Calculated properties

tetragonal Al₂CuYZn (No. 107), neutral native Y interstitial (Yᵢ), 25-atom supercell, referenced to the pure elements by DFT-PBEsol => E_form 4.26 eV
(010) orthorhombic SiSn surface (No. 58), H-passivated thin film, t = 12.7 Å by DFT-PBEsol => E_vac − E_CBM 3.61 eV
(001) tetragonal Ca₄In₂O surface (No. 141), 13.7 Å thin film by HISS => calculated E_gap 0.00 eV
(112̄0) rhombohedral CaClNSr surface (No. 160), 11.2 Å thin film by HISS => ionization potential (IP) 3.36 eV
orthorhombic BiO₆Sb₂Y₆ (No. 69) by DFT-PBEsol (remark: doubtful: it relaxed to a cell whose proportions differ from the given one's by over 8%) => formation enthalpy -2.81 eV/atom
(100) orthorhombic HfNTi₂ surface (No. 65), 4.6 Å thin film by DFT-PBEsol => work function φ 4.06 eV
(112̄0) rhombohedral HgS₂SeZn₂ surface (No. 160), 3.9 Å thin film by HISS => calculated direct gap E_g,dir 3.635 eV
tetragonal Co₂PtRh (No. 123), neutral Pt vacancy (VPt), 32-atom simulation cell by DFT-PBEsol => D(E) averaged from about 0.4 eV below to about 0.4 eV above E_F 1.402 states/eV per atom, spin polarization near E_F -30.59 %, total magnetic moment per cell 36.84 μB, largest on-site spin moment 1.877 μB
(100) tetragonal Ba₂OP₂Sr₂ surface (No. 139), 4.8 Å thin film by SevenNet-l3i5 (machine-learned potential) => γ_surf 0.44 J m⁻²
(101̄0) hexagonal Mg₃Rh₂RuSn₃ surface (No. 189), 6.5 Å thin film by r²SCAN+D3(BJ)-ATM => γ_surf 1.48 J m⁻²
tetragonal HfP₂Sc (No. 141), Mo on the Hf site (MoHf), substitution level 1/8 by hybrid DFT (HSE06) => substitution energy E_sub 3.03 eV
monoclinic Pt₂S₃ (No. 12), P on the S site (PS) (site 3 of 3), substitution level 1/18 by GFN1-xTB (tight binding) => D(E) averaged from about 0.4 eV below to about 0.4 eV above E_F 0.263 states/eV per atom
rhombohedral Al₃N₈Sc₄Y (No. 160), As on the N site (AsN) (site 7 of 8), doped with 3.12% arsenic by GW (G0W0@r²SCAN) => calculated max. energy gap near E_F 0.901 eV, calculated gap between the highest occupied and lowest unoccupied levels 0.901 eV
(100) tetragonal Be₂P₂Ra surface (No. 139), 9.4 Å thin film by DFT-PBEsol => ionization potential (IP) 3.89 eV
(101) tetragonal Ni₂Si₂Sr surface (No. 139), 3.7 Å thin film by DFT-PBEsol => γ_surf 1.40 J m⁻²
(101̄1) trigonal O₆SnTi₂ surface (No. 162), 12.4 Å thin film by WC => calculated E_gap 2.39 eV
V4MoCr3 (Pmmm), neutral Cr-on-Mo antisite, 32-atom cell, from the pure elements by TM (remark: doubtful: it includes the strain energy of another functional's geometry) => E_form 0.04 eV
Al₂IrSc, (001) thin film, ~14 Å thick, indexed on the ordered crystal's axes, outermost Al replaced by Si by HLE17 => D(E) averaged from about 0.2 eV below to about 0.2 eV above E_F 0.555 states/eV per atom
Hf4MnFe3 (P4/mmm), (110) surface, 8.8 Å film by DFT (r2SCAN) (remark: doubtful) => work function φ 4.46 eV
Pb7S5SeTe (Cm) by DFT (LDA) => calculated max. energy gap near E_F 0.392 eV, calculated gap between the highest occupied and lowest unoccupied levels 0.392 eV
tetragonal AlCuSe₂ (No. 84) by hybrid DFT (HSE06) => calculated max. energy gap near E_F 3.631 eV, calculated gap between the highest occupied and lowest unoccupied levels 3.631 eV; vs experimental value: AlCuSe2 (I-42d): band gap 2.6 eV
Ta8BiS15 (R3m) by rev-vdW-DF2 => D(E) averaged from about 0.4 eV below to about 0.4 eV above E_F 0.483 states/eV per atom
tetragonal Al₄AsSb₃ (No. 121), Zn on the Al site (ZnAl) (site 1 of 2), substitution level 1/16 by DFT (r2SCAN) => lattice parameter a 6.027 Å, c-axis lattice parameter 24.32 Å, doped-site bond distance d_avg, averaged over the 4 nearest neighbours 2.605 Å, change in cell volume per atom -0.289 %
monoclinic Cl₁₂Cs₂TaV (No. 10) by vdW-DF-C09 (remark: doubtful: it relaxed to a cell whose proportions differ from the given one's by over 8%) => cell volume per atom 27.5 Å3/atom
(010) monoclinic GeO₂ surface (No. 9), 13.4 Å thin film by mTASK (remark: doubtful: the cells may differ in a second way, such as a distortion that only some of them made, so their differences needn't come from the stated change) => ionization potential (IP) 7.68 eV
(0001) hexagonal NbSi₂ surface, 11.0 Å thin film by DFT-PBEsol => D(E) averaged from about 0.2 eV below to about 0.2 eV above E_F 0.752 states/eV per atom
tetragonal AlO₂SY (No. 99) by hybrid DFT (HSE06) => calculated max. energy gap near E_F 4.669 eV, calculated gap between the highest occupied and lowest unoccupied levels 4.669 eV
orthorhombic KNaO (No. 65) by MACE-MPA-0 (machine-learned potential) => cell volume per atom 21.5 Å3/atom
monoclinic Cu₆InZn₆ (No. 12), neutral In on the Cu site (InCu) (site 2 of 2), 26-atom simulation cell by DFT (r2SCAN) => mean outward NN displacement Δr around the defect 0.133 Å, largest displacement of a host atom 0.263 Å
Cd5Se4Te (I-4) by DFT-PBEsol => formation enthalpy -0.53 eV/atom
(100) tetragonal IN₃Rb₂ surface (No. 127), 15.5 Å thin film by HISS => calculated direct gap E_g,dir 5.420 eV
tetragonal Al₂Co₂RhRuTi₂ (No. 115) by SCAN+rVV10 => magnetic moment 0.12 μ_B/atom